Simulation summary

## HfNb2Si2 [P4/mbm], (100) surface, 3.4 Å film
LDA results
work function: 4.42 eV

## MgZr2As2 [P4/mbm], (100) surface, 14.6 Å film
LDA results
density of states within about 0.2 eV of the Fermi level: 0.791 states/eV per atom

## Hf2N [P-3m1], (10-10) surface, 8.3 Å film
TM results
work function: 3.67 eV

## Cr3Si-type V3Ge, Nb(Ge) defect, 1 in 8
r2SCAN results
density of states within about 0.4 eV of the Fermi level: 1.061 states/eV per atom

## In6As5Sb [C2], neutral V(As) defect (site 3 of 5), 36-atom cell, from the pure elements
HSE06 results
remark: doubtful: it includes the strain energy of another functional's geometry
formation energy: 2.92 eV

## Sc2SiTe [R-3m]
vdW-DF3-opt1 results
density of states within about 0.2 eV of the Fermi level: 0.200 states/eV per atom
mean Fermi velocity: 5.544 10⁵ m/s

## RhNbO4 [I41md], (100) surface, 10.1 Å film
r2SCAN results
work function: 6.16 eV

## KLiCrO4 [I-4], (100) surface, 11.0 Å film
HSE06 results
surface energy: 0.16 J/m2

## Ga3As2Sb [P31m], (10-10) surface, 6.2 Å film
TASK results
ionization potential: 5.42 eV

## covellite copper(II) sulphide, neutral V(Cu) defect (3-fold site), 36-atom cell
PBEsol results
density of states within about 0.4 eV of the Fermi level: 0.390 states/eV per atom

## IrAl3 [P63/mmc], As substituting for Ir, 25% As
optB86b-vdW results
density of states within about 0.4 eV of the Fermi level: 0.248 states/eV per atom

## Zr3Ta2C5 [C2/m], (100) surface, 4.7 Å film
r2SCAN results
surface energy: 4.33 J/m2

## Ti5S4 [I4/m], (110) surface, 19.7 Å film
HSE06 results
remark: doubtful: it includes the strain energy of another functional's geometry
surface energy: 0.64 J/m2

## LaY2Li2Ag [I4mm]
BEEF-vdW results
volume: 26.2 Å³/atom

## VPd5 [Cmmm], (100) surface, 5.8 Å film
LDA results
remark: doubtful
spin polarisation near the Fermi level: 52.98 %

## RhSbO4 [P21/c]
PBEsol results
volume: 11.1 Å³/atom